Computed values

formula & space group & system & experiment & functional & formation energy [eV per atom] \\
\hline
hexagonal Sc3AlN4 & P63mc & - & - & DFT (r2SCAN) & -1.89 \\
orthorhombic CuPd2F6 & Pbca & - & - & r2SCAN+rVV10 & -1.56 \\
monoclinic Ni3VO5 & P21/m & - & - & r2SCAN+U & -1.63 \\
orthorhombic Mn2V2O7 & Fdd2 & - & - & r2SCAN+U & -2.31 \\
tetragonal MgGe2Se5 & I4/mmm & - & - & r2SCAN+rVV10 & -0.41 \\
hexagonal VCo7 & P-6m2 & - & - & DFT (r2SCAN) & 0.03 \\
rhombohedral Lu3CuO5 & R-3 & - & - & DFT (r2SCAN) & -3.19 \\
BN & P63/mmc & - & formation enthalpy = -60.7 kcal/mol (hexagonal, 298 K, combustion calorimetry) & DFT (r2SCAN) & -1.38 \\
monoclinic CuRu2OI6 & Cm & - & - & r2SCAN+rVV10 & -0.23 \\
SrCuF4 & I4/mcm & - & - & r2SCAN+U & -3.08 \\
monoclinic LaTa2NbN6 & P21/c & - & - & r2SCAN+rVV10 & -1.41 \\
monoclinic Hf6Zr2C & C2/m & NM calculation & - & DFT (r2SCAN) & -0.22 \\